Simulation summary

Calculations on the 12 non-hydroxyl O atoms (those within 4 Å of the defect) at interstitial H (charge -1; as a hydroxyl; nearest metals Zn at 2.3 Å, Zn at 2.4 Å, In at 2.8 Å, Zn at 3.0 Å and In at 3.0 Å) in non-crystalline In-Zn oxide of metal composition In:Zn = 1:2 with r2SCAN (remark: not checked against measurements; a learned potential made the glass; it may ionize in a larger cell; metals trap two of the electrons, and in HSE06 such forms are almost never as stable as charge +1; without the cell's charged background, about 0.2 eV higher per unit of positive charge) yield a mean initial-state chemical shift in O 1s binding energy with respect to the same sites in the defect-free host of 0.02 eV.

Calculations on the 18 non-hydroxyl O atoms (those within 4 Å of the defect) at an O vacancy holding two H (charge +2; as one H on metal and a hydroxyl; the missing O was bonded to 2 In and 1 Zn; nearest metals Zn at 1.8 Å, In at 2.2 Å, In at 2.5 Å, In at 3.4 Å and In at 3.4 Å) in amorphous In-Zn oxide (In:Zn = 5:1) with r2SCAN (remark: not checked against measurements; a learned potential made the glass; without the cell's charged background, about 0.2 eV higher per unit of positive charge) yield a mean initial-state chemical shift in O 1s binding energy with respect to the same sites in the defect-free host of 0.20 eV.

With r2SCAN, we obtain for the 10 O atoms (those within 4 Å of the defect) at interstitial H (charge -1; as H on metal; nearest metals Ga at 1.6 Å, In at 2.0 Å, In at 3.3 Å, Ga at 3.4 Å and Ga at 3.5 Å) in amorphous In-Ga oxide (In:Ga = 1:5) (remark: not checked against measurements; a learned potential made the glass; usually not the lowest form at this charge; without the cell's charged background, about 0.2 eV higher per unit of positive charge) a mean initial-state chemical shift in O 1s binding energy with respect to the same sites in the defect-free host of -0.07 eV.